DFT results

compound; symmetry; system; method; remark; result
wurtzite AlN; P63mc; Zr on Al's site, charge -1, spin 1, about C3v symmetry, nucleus: N with 4 Al at 1.92 to 1.93 Å and 1 Zr at 2.66 Å, 2.66 Å from the atom with the most spin; r²SCAN on HSE06 geometries; -; "quadrupolar coupling constant CQ for nitrogen-14 0.81 MHz; spin density integrated over the atom's Voronoi cell 0.071 electrons"
beta-trisilicon tetranitride; -; substitutional C impurity at the Si site next to a substitutional Ti impurity at the Si site (C_Si–Ti_Si), charge -1, spin 1/2, about Cs symmetry, nucleus: N with 1 C at 1.34 Å, 1 Si at 1.71 Å and 1 Ti at 1.99 Å, 1.99 Å from the atom with the most spin; DD-PBE0 on HSE06 geometries; the sign means little, as η is near 1; quadrupolar coupling constant CQ for nitrogen-14 3.24 MHz